First-principles data

mTASK run on CsPbI3 (Cmcm), (110) surface, 9.0 Å film finished: conduction band minimum below the vacuum level = 2.0 eV
DFT-PBEsol run on CaAl2Te4 (I422), (100) surface, 4.0 Å film finished: conduction band minimum below the vacuum level = 3.5 eV
DFT-PBEsol run on CaHfS3 (calcium hafnium sulfide) (Pnma), (100) face, 3.5-Å-thick slab finished: conduction band minimum below the vacuum level = 4.8 eV
HSE12s run on BeCdSe2 (010) surface (Pmc2_1), 13.9-Å-thick slab finished: conduction band minimum below the vacuum level = 3.3 eV
SCAN run on C3NH5Br, 2D sheet finished: conduction band minimum below the vacuum level = 2.8 eV
HISS+SOC run on ReSeTe, substitutional sulfur on the selenium site (site 1 of 2) in a sheet, sublattice concentration 1/12 (remark: doubtful) finished: conduction band minimum below the vacuum level = 3.7 eV
DFT-HSE06 run on Sc2SiSe (11-20) surface (R-3m), 3.8-Å-thick slab finished: conduction band minimum below the vacuum level = 3.7 eV
DFT-r2SCAN run on SrSn2Te3 (11-20) surface (P-3m1), 4.5-Å-thick slab finished: conduction band minimum below the vacuum level = 2.8 eV
AM05 run on CaZnP (110) surface (C2/m), 7.4-Å-thick slab finished: conduction band minimum below the vacuum level = 3.1 eV
HSEsol run on TiO2 (titania) (Pnma), (001) face, 13.6-Å-thick slab finished: conduction band minimum below the vacuum level = 3.6 eV [measured: TiO2 (phase not stated): electron affinity = 4.1 eV (from conduction band minimum versus vacuum)]
DFT-r2SCAN run on CuAlSe2 (copper aluminium diselenide) (R3m), (11-20) face, 5.9-Å-thick slab finished: conduction band minimum below the vacuum level = 4.9 eV
DFT-PBEsol run on copper(II) molybdate-III (100) surface, 4.6-Å-thick slab (remark: not the ground state) finished: conduction band minimum below the vacuum level = 4.8 eV
EV93 run on LiAs (lithium monoarsenide) (P2_1/c), (001) face, 9.4-Å-thick slab finished: conduction band minimum below the vacuum level = 2.6 eV
r²SCAN+D4 run on Al2PAs (R-3m), (11-20) surface, 3.6 Å film finished: conduction band minimum below the vacuum level = 4.3 eV
PBEsol+D3 run on Cs2SiH6 (11-20) surface (P-3m1), 8.6-Å-thick slab finished: conduction band minimum below the vacuum level = 1.8 eV
DFT-PBEsol run on SiC, sheet finished: conduction band minimum below the vacuum level = 2.6 eV